Simulation summary

Formula, Symmetry, System, Functional, Remark, Isotropic hyperfine constant a_iso of mercury-199 [MHz], Anisotropic ¹⁹⁹Hg hyperfine constant b (A∥ = a + 2b) [MHz]
4H-SiC, -, "Hg(Si), 4H polytype, charge 0, spin 1, on the hexagonal site of Si, about Cs symmetry, nucleus: Hg with 4 C at 2.12 to 2.21 Å, part of the defect, 2.21 Å from the atom with the most spin", DD-PBE0 on HSE06 geometries, the isotropic part lacks core polarization, -775, -90.4
β-Ga2O3, C2/m, "Hg on Ga's site, charge 0, spin 1/2, on the Ga site with 6 O at a mean 2.00 Å, about C1 symmetry, nucleus: Hg with 6 O at 2.10 to 2.40 Å, part of the defect and with the most spin", r2SCAN on HSE06 geometries, the isotropic part lacks core polarization, -1417, -150